Substitutional As on the Te site next to a Te vacancy (As_Te–V_Te) in zinc-blende CdTe (charge +1, atom: Cd with 1 As at 2.54 Å and 2 Te at 2.81 Å, 2.5 Å from the defect) was studied in HSE06 ΔSCF on r2SCAN geometries (remark: such values missed their lab check, which had only other elements), where its ΔE_B(Cd 3d) relative to the perfect crystal equals 0.28 eV.

Within harmonic transition-state theory on optB88-vdW//rev-vdW-DF2, the reaction Al(Me-amd)I* → Al(Me-amd)* + I* on Al/Cu-terminated η2-CuAl(001) (axes b < c < a) (Me-amd: N,N'-dimethylacetamidinate) (remark: the same calculation in rev-vdW-DF2 missed its lab check on barriers; the saddle has no imaginary mode on a rigid slab) is found to have a log10(k_f/s⁻¹) at 200 °C of 6.8, a log10(k_f/s⁻¹) at 300 °C of 7.8, a log10(k_f/s⁻¹) at 400 °C of 8.5 and a log10(k_rev/s⁻¹) at 300 °C, per site at unit coverages of 12.4.

atomic H adsorbed on Si-terminated NiSi2(111) precovered with 7.8 H per nm² (1.15 nm² cell) was studied in optB88-vdW//rev-vdW-DF2 (remark: the same calculation in rev-vdW-DF2 missed its lab check on clean surfaces), where its E_form (ref. H2(g)) equals 0.13 eV and its change in adsorbate binding energy from the clean surface (positive = weakened, negative = strengthened) equals 0.43 eV.

An O atom (neighbours Ga at 1.80 Å (which has 4 O), Ga at 1.82 Å (3 O); 2.64 Å from the defect) at an O vacancy (charge 0; the missing O was bonded to 1 In and 2 Ga; nearest metals Ga at 1.3 Å, Ga at 1.8 Å, In at 2.4 Å, Ga at 3.3 Å and Ga at 3.6 Å) in amorphous In-Ga oxide (In:Ga = 1:5) (1 eV broadening, energy scale calibrated to ZnO's measured peak) was studied in r2SCAN with half a core hole (remark: such values missed their lab check; a learned potential made the glass), where its position of the 5th of 5 absorption peaks at the O K edge equals 544.3 eV.

Within HSE06 on r2SCAN geometries, F interstitial at the P-core 30° Shockley partial dislocation in InP (F-43m) (Burgers vector 1/6⟨112⟩, line along ⟨110⟩, glide plane (111), core structure: glide set, with its core atoms paired along the line, one defect per 16.7 Å of line) (remark: not checked against measurements) is found to have an equilibrium charge state q at the dislocation core for E_F = E_VBM + E_g/2 of -1 e, a stable q (bulk site, E_F − E_V = E_g/2) of -1 e and a charge transition level ε(+1/-1) in the bulk, relative to the VBM of 0.38 eV.

N substituting for O near the a-HfO2/a-In3GaZn2O8 interface (a-In3GaZn2O8 side, 2.6 Å from interface 1, local coordination 3 In + 1 Zn) was studied in HISS (remark: one site in one model; a metastable level in HSE06; the same calculation in HSE06 missed its lab check), where its thermodynamic transition level ε(0/-1) relative to the valence band maximum of amorphous In3GaZn2O8 equals 1.83 eV.

Within TASK, N on Si's site near the interface of nitrided SiO2 on Si(001) (2.6 Å from interface 1 on the Si side) (remark: one site in one model; shallow levels aren't counted; includes a wider rearrangement of the stack; its rebonding leaves an atom further out short of a bond) is found to have a stable charge state at the Si VBM of 1 e and a stable charge state with the Fermi level at the conduction band minimum of Si of -1 e.

Within HISS, an O vacancy near the interface of amorphous Al2O3 on amorphous InGaZn4O7 (0.4 Å into the amorphous Al2O3 from interface 2) (remark: one site in one model; one charge is only metastable; the defect moves or rebonds away from this site; a lower state of another sort isn't counted; an unsure charge correction; a lower structure may be missing; the same calculation in HSE06 missed its lab check) is found to have a thermodynamic transition level ε(+2/+1) relative to the valence band maximum of amorphous InGaZn4O7 of 5.32 eV and a thermodynamic transition level ε(+2/0) relative to the valence band maximum of amorphous InGaZn4O7 of 4.16 eV.

Within HSE06 + one-dimensional multiphonon theory, Al on B's site in h-BN (P63/mmc) (net spin 1 μB at charge -1 and 0 μB at charge -2) (remark: one charge is never the lowest (negative U); the repulsion is overstated; such values missed their lab check badly, and real capture can be far faster) is found to have a direct multiphonon electron capture cross-section at 300 K, charge state -1 of 2.6e-20 cm², a direct multiphonon electron capture cross-section at 150 K, charge state -1 of 4.1e-22 cm², a direct multiphonon electron capture cross-section at 450 K, charge state -1 of 2e-19 cm², a nonradiative electron capture coefficient at 300 K, direct multiphonon emission, for a center initially in charge state -1 of 2.8e-13 cm³/s and an apparent activation energy for thermally activated electron capture, from σ_n(T) near 300 K, capture at charge -1 of 0.14 eV.

The reaction N2(g) → N2* (addition to dangling bonds; one N atom bonds to each site) at the two atoms of one dimer (bare Si and bare Si) on otherwise H-covered 3C-SiC(001)-2×1 (1.52 nm² cell) was studied in HSE06-D3(BJ)//r2SCAN+rVV10 (remark: not checked against measurements), where its reaction energy from separated reactants to product equals 0.36 eV.

The etch step *TiF + HCl(g) → *TiF-Cl + H (on 1 O), where Cl is shared with Ti (HCl splitting its H-Cl bond) on fluorinated TiO2 anatase (101), 5.2 terminal and 5.2 bridging F atoms per nm² (at a site with one Ti that starts bonded to O at 1.86, O at 1.93, O at 1.93, O at 1.96, O at 2.00 and F at 1.98 Å, 1.16 nm² cell) was studied in r2SCAN+rVV10 (remark: charges from the smooth valence density), where its partial charge (Bader) on the reacting titanium at the transition state equals 2.33 e, its partial charge (Bader) on the reacting oxygen at the transition state equals -1.23 e, its partial charge (Bader) on the reacting chlorine at the transition state equals -0.52 e and its partial charge (Bader) on the reacting hydrogen at the transition state equals 0.51 e.

Within optB88-vdW//rev-vdW-DF2, the reaction NiCpN* → NiN* + (Cp)* on Al-terminated Ni2Al3(10-11) (remark: this method puts whole depositions too far uphill) is found to have a reaction energy E_rxn, non-interacting separate adsorbates of 0.61 eV.

a single F-for-O substitution in amorphous-phase InGaZnO4 was studied in HSE (remark: a learned potential made the glass; not checked against measurements), where its standard deviation σ of the site-resolved reaction energies for filling oxygen vacancies of charge +2 from ½F2 to give defects of charge +1 with the Fermi level at the bottom of the conduction band equals 0.41 eV.

Within GGA-PBEsol, the band of the bend of OH bonded to Si (mixed with the motion of the slab's own bonds; the lower in wavenumber of 2 such; one mode per cell) at the reacting site after the step Mo(CO)6 → Mo(CO)5* + CO on α-cristobalite SiO2(101) slab bearing 4.9 single silanols (≡Si-OH) per square nanometer of surface (simulation cell of 1.6 nm²) (remark: such values missed their lab check in r2SCAN+rVV10; the product may have lower forms; less sure, as it couples to atoms that were held) is found to have a ν̃_harm of 811 1/cm.

Within a collision-limit estimate on r2SCAN-D4//PBE0-D3(BJ), the gas-phase reaction V(NtBu)(OMe)3 → V(NtBu)(OMe)2 + OMe (remark: not checked against measurements) is found to have an upper limit of log10 k∞ (k∞ in s⁻¹) at 200 °C of -19.7, an upper limit of log10 k∞ (k∞ in s⁻¹) at 300 °C of -12.8 and an upper limit of log10 k∞ (k∞ in s⁻¹) at 400 °C of -7.9.

H_O-doped MgZnO2 (Pmc21) at 6.25% site fraction, 2.6×10²¹ H/cm³ (ordered alloy, periodic array of neutral dopants, site beside 2 Mg and 2 Zn, at the undoped r2SCAN lattice, site symmetry m, no spin-orbit coupling) was studied in HSE06 on r2SCAN geometries (remark: this method missed its lab check; another form is close in energy, and other methods may prefer it), where its Drude optical mass parallel to a for the undoped host bands rigidly filled with the same number of conduction electrons equals 0.567 mₑ, its m*_opt along b (rigid-band model of the undoped host at the same electron density) equals 0.584 mₑ and its c-axis electron conductivity mass of the pristine host under equivalent rigid-band n-type doping equals 0.574 mₑ.